Computed values

Task: estimate the r2SCAN meta-GGA result for rhombohedral CoNi3Si4 (No. 146) ((0001)-plane biaxial strain: +3%).
Answer: density of states within about 0.2 eV of the Fermi level 0.292 states/eV per atom

Task: estimate the DFT (PBE) result for tetragonal LaCr4Fe5Ge4 (No. 140).
Answer: lattice constant a 8.154 Å and lattice constant c 11.91 Å

Task: estimate the AM05 result for InGaAlP3 (P3m1).
Answer: formation energy -0.36 eV per atom

Q: What does optB86b-vdW give for monoclinic Al5Co2MnPtNi (No. 6) (with the lattice vectors of Fe5Co2MnPtNi)?
A: The density of states within about 0.2 eV of the Fermi level is 0.389 states/eV per atom, the spin polarisation near the Fermi level is -10.54 % and the largest spin moment on one atom is 1.093 μB.